DFT results

HSEsol predicts that a (110)-oriented surface of tetragonal Ti3Hf2CN4 [I4mm, No. 107] (6.5 Å slab) has a density of states within about 0.2 eV of the Fermi level of 0.271 states/eV per atom. r2SCAN+SOC predicts that a (100)-oriented surface of monoclinic Cu8Au2Si [C2/m, No. 12] (19.0 Å slab) (remark: doubtful) has a density of states within about 0.2 eV of the Fermi level of 0.293 states/eV per atom. HSE predicts that a (100)-oriented slab of IrHf2Si2 (roughly 8 angstroms thick, using the ordered phase's crystallographic axes) has a work function of 4.4 eV. GGA-PBEsol gives a platinum-for-palladium substitution (site 1 of 3) in tetragonal Sn3CuPd4Sr2 [P-4m2, No. 115] (1 of 16 replaced) a substitution energy of -0.1 eV. r2SCAN+rVV10 predicts that a phosphorus-for-selenium substitution (next to 1 Ca, 4 Mg and 1 Mn) in orthorhombic MnMg2CaSe4 [Fmmm, No. 69] (1 of 16 replaced) has a net spin moment of the cell of 1 μB and a largest spin moment on one atom of 4.457 μB. HISS gives a (010)-oriented surface of α-LiN3 (6.6 Å slab) a calculated smallest direct gap of 6.131 eV. rigid-ion Morse (force field) gives ZrSnO4 [Pmma] a volume of 12 Å³ per atom. HSE gives rhombohedral Al7As3Sb4 [R3m, No. 160] a calculated widest gap near the Fermi level of 1.138 eV and a calculated gap between filled and empty levels of 1.138 eV. PET-MAD-S 1.6+D3(BJ) (machine-learned potential) predicts that monoclinic ordered Bi2Te0.5Se1.5S [Cm, No. 8] has a volume of 29 Å³ per atom. HSE predicts that tetragonal B4PAsSb2 [I-42m, No. 121] has a calculated widest gap near the Fermi level of 1.347 eV and a calculated gap between filled and empty levels of 1.347 eV. r²SCAN gives the (110) surface of Y5Cu4Al [P4/mmm] (9.7 Å film) a work function of 3.3 eV. GGA-PBEsol gives a (11-20)-oriented surface of rhombohedral ZnO [R3m, No. 160] (6.4 Å slab) a surface energy of 1.0 J/m².